DFT results

Within r²SCAN+rVV10, F3K4PZn (space group P63/mmc, hexagonal) is found to have a mean atomic volume of 20 Å^3/atom.
6R-I2Pb (space group R-3m, rhombohedral) was studied in DD-r²SCANH with spin-orbit coupling, where its DD-r2SCANH minimum direct gap minus fundamental gap equals 0.00 eV.
Within r²SCAN, of the electrons alone, at long wavelengths, zinc-blende GaP (space group F-43m) is found to have a refractive index of 3.060 and a Δn of 0.000. Measurements on GaP (F-43m) find a refractive index of 3.31.
MgBe2Cl6 (space group P21/c) was studied in r²SCAN+rVV10, where its D_calc equals 2.27 g/cc, its energy above the convex hull of competing phases equals 35 meV/atom and its E_coh equals 3.79 eV/atom.
T-NbO4Y (gap: G0W0) was studied in the Bethe-Salpeter equation (on r²SCAN's bands), where its BSE binding energy of the lowest singlet exciton equals 1.146 eV, its energy difference ΔE between the first non-dark singlet state and the lowest singlet state equals 89 meV and its ΔE_ST equals 149.4 meV.
RhIrCuGe (space group F-43m) was studied in r²SCAN, where its total magnetic moment per atom equals 0.0 μ_B/atom.
Within phonons alone in r²SCAN, at 300 K, Ta4C3 (space group R3m) is found to have an electron λ_mfp (300 K, r2SCAN) of 8.8 nm.
BLaMgO4 (space group P21/c, monoclinic) was studied in r²SCAN, where its D_calc equals 4.44 g/cc and its E_coh equals 6.46 eV/atom.